We ran optB86b-vdW on zirconium on the niobium site (Zr_Nb) in foordite tin niobate (25% Zr) (remark: doubtful: the moment doesn't fit the electron count, so bands are partly filled on this k-mesh) and found that its net spin magnetic moment per cell is 0.875 Bohr magnetons and its highest spin moment of any atom is 0.285 Bohr magnetons.
When Zn substituting for Tl (site 1 of 2) in KNaTl2O2 [Cm] (1 in 12) is calculated with WC (remark: doubtful), the net spin magnetic moment per cell is 0.001 Bohr magnetons and the highest spin moment of any atom is 0.000 Bohr magnetons.
When a neutral oxygen vacancy defect (v_O) in monoclinic IrFr4O4 [C2/m] (36-atom cell) is calculated with r2SCAN (remark: not the ground state), the net spin magnetic moment per cell is 10 Bohr magnetons and the highest spin moment of any atom is 1.351 Bohr magnetons.
When Nb substituting for Ca in CaF2 [Fm-3m] (1 in 8) is calculated with r2SCAN+rVV10, the net spin magnetic moment per cell is 1 Bohr magnetons and the highest spin moment of any atom is 0.691 Bohr magnetons.